Computed values

Within DFT-HSE06, Fe at an interstitial site in beta-silicon nitride (P6₃/m) (charge +2, spin 2, about Ci symmetry, nucleus: N with 3 Si at 1.76 to 1.78 Å and 1 Fe at 2.38 Å, 2.38 Å from the atom with the most spin, mean of 6 alike) is found to have an isotropic ¹⁴N hyperfine coupling a of 2.48 MHz, an axial ¹⁴N hyperfine coupling b (A∥ = a + 2b) of 0.79 MHz, a quadrupole coupling eQVzz/h of ¹⁴N of -1.17 MHz, a field-gradient asymmetry η of 0.23, a net spin on the atom (in its Voronoi cell) of 0.035 electrons and a net s spin on the atom (in its PAW sphere) of 0.004 electrons. Co at an interstitial site in gallium(III) nitride (GaN) (charge +2, spin 3/2, about C3v symmetry, nucleus: N with 4 Ga at 1.98 to 2.00 Å, 2.41 Å from the atom with the most spin, mean of 3 alike) was studied in DFT-HSE06, where its isotropic ¹⁴N hyperfine coupling a equals 4.74 MHz, its axial ¹⁴N hyperfine coupling b (A∥ = a + 2b) equals 1.14 MHz, its quadrupole coupling eQVzz/h of ¹⁴N equals -0.65 MHz, its field-gradient asymmetry η equals 0.01, its net spin on the atom (in its Voronoi cell) equals 0.047 electrons and its net s spin on the atom (in its PAW sphere) equals 0.005 electrons. A C substitutional on N paired with a N vacancy defect in aluminum nitride (AlN) (charge +3, spin 1/2, about Cs symmetry, nucleus: N with 4 Al at 1.80 to 1.92 Å, 3.1 Å from the atom with the most spin, mean of 2 alike) was studied in DFT-HSE06, where its isotropic ¹⁴N hyperfine coupling a equals 0.22 MHz, its axial ¹⁴N hyperfine coupling b (A∥ = a + 2b) equals 0.91 MHz, its quadrupole coupling eQVzz/h of ¹⁴N equals -0.43 MHz, its field-gradient asymmetry η equals 0.78, its net spin on the atom (in its Voronoi cell) equals 0.013 electrons and its net p spin on the atom (in its PAW sphere) equals 0.010 electrons.